Calculated properties

Compound & Symmetry & Functional & Colour CIELAB (L*) & Colour CIELAB (a*) & Colour CIELAB (b*) & Colour CIELAB (C*) \\
\hline
CaRh$_3$Si$_2$ & #74 & DFT (r2SCAN) & 76 & -3 & 5 & 6 \\